First-principles data

monoclinic SiSe2 (P21/c), selenium-on-silicon antisite, site 4e at 0.34 0.15 0.72 by r2SCAN+rVV10 with HSE06 band edges => unpaired electron number in the q = +2 state 0.00, unpaired electron number in the q = +1 state 1, unpaired electron number in the q = 0 state 0.00, unpaired electron number in the q = -1 state 1, unpaired electron number in the q = -2 state 0.00
antifluorite Na2S (Fm-3m), S vacancy by r2SCAN with HSE06 band edges (remark: further charges may be stable) => unpaired electron number in the q = +2 state 0.00, unpaired electron number in the q = +1 state 1, unpaired electron number in the q = 0 state 0.00
monoclinic SiO2 (Cc), boron atom occupying a silicon lattice site, site 4a at 0 0.13 0 by r2SCAN with HSE06 band edges (remark: further charges may be stable) => unpaired electron number in the q = 0 state 1, unpaired electron number in the q = -1 state 0.00
cubic Be2C (Fm-3m), carbon-site vacancy by r2SCAN with HSE06 band edges (remark: further charges may be stable) => unpaired electron number in the q = +2 state 0.00, unpaired electron number in the q = +1 state 1
rhombohedral Y6MoO12 (R-3), interstitial hydrogen by r2SCAN with HSE06 band edges (remark: further charges may be stable) => unpaired electron number in the q = +1 state 0.00, unpaired electron number in the q = 0 state 1
cubic K3P6N11 (P4132), silicon atom occupying a nitrogen lattice site, site 12d at 0.12 0.2 0.45 by r2SCAN with HSE06 band edges => unpaired electron number in the q = +2 state 1, unpaired electron number in the q = +1 state 0.00, unpaired electron number in the q = 0 state 1, unpaired electron number in the q = -1 state 0.00
AgGeSbO5 (C2/c), O vacancy, site 4e at 0 0.08 0.25 by r2SCAN with HSE06 band edges => unpaired electron number in the q = 0 state 0.00, unpaired electron number in the q = -1 state 1
monoclinic HfTiO4 (P2/c), niobium atom occupying a titanium lattice site by r2SCAN with HSE06 band edges => unpaired electron number in the q = +1 state 0.00, unpaired electron number in the q = 0 state 1
CaGe2O5 (P-1), Sb on Ge's site, site 1b at 0 0 0.5 by r2SCAN with HSE06 band edges => unpaired electron number in the q = +1 state 0.00, unpaired electron number in the q = 0 state 1, unpaired electron number in the q = -1 state 0.00
10H-ZnS (P63mc), sulfur-site vacancy, site 2a at 0 0 0.28 by r2SCAN with HSE06 band edges => unpaired electron number in the q = +2 state 0.00, unpaired electron number in the q = 0 state 0.00, unpaired electron number in the q = -1 state 1, unpaired electron number in the q = -2 state 0.00
CaZn2As2 (P-3m1), Zn on Ca's site by r2SCAN with HSE06 band edges => unpaired electron number in the q = 0 state 0.00, unpaired electron number in the q = -1 state 1
WMoSe4 (P-6m2), Mo vacancy by r2SCAN+rVV10 with HSE06 band edges => unpaired electron number in the q = +1 state 3, unpaired electron number in the q = -1 state 3